DFT results

formula & symmetry & theory & result \\
\hline
ZrMn4Ni15 & P4/mmm & r2SCAN meta-GGA & formation enthalpy -0.23 eV/atom \\
RuGaLi4O6 & C2, monoclinic & r2SCAN meta-GGA & electron DOS mass mde 10 m_e; NC (300 K) 8e+20 cm⁻³; E(next same-spin CB) − E(lowest CB) 0.07 eV; hole effective mass 5.0 m_e; mh* (DOS) 5.0 m_e; effective DOS Nv (T = 300 K) 2.8e+20 cm⁻³ \\
TbPm2Cs3Se6 & C2/m, monoclinic & r2SCAN+rVV10 & formation enthalpy -2.04 eV/atom \\
SrFe2AsP & I4mm & r2SCAN meta-GGA & Fermi-level density of states 0.10 per eV per atom \\
BaY4S6 & Cmcm & r2SCAN meta-GGA & imaginary part of the interband dielectric function at 3 eV 1.7; imaginary part of the interband dielectric function at 5 eV 6.3 \\
AgGaSe2O8 & P-3, trigonal & r2SCAN meta-GGA & energy offset between the first and second valence bands 0.00 eV \\
Pd4RhNi4 & I4/mmm, tetragonal & r2SCAN meta-GGA & magnetic moment on the nickel atom 1.00 μ_B; magnetic moment on the rhodium atom 1.06 μ_B; magnetic moment on the palladium atom 0.33 μ_B \\
Ag6Te2Se & C2/c, monoclinic & r2SCAN+rVV10 & zz component of the Te electric-field-gradient tensor in its principal axis system 8.04 ×10²¹ V/m²; ηQ(Te) 0.49; zz component of the Se electric-field-gradient tensor in its principal axis system 12.4 ×10²¹ V/m²; ηQ(Se) 0.12 \\